orthorhombic Pb$_{3}$SSe$_{2}$SnTe in Fmmm
functional: GGA-PBEsol
density: 7.720 g/cm³
mean distance to the nearest neighbour: 2.991 Å
lattice constant a: 8.610 Å
lattice constant b: 12.27 Å
lattice constant c: 17.23 Å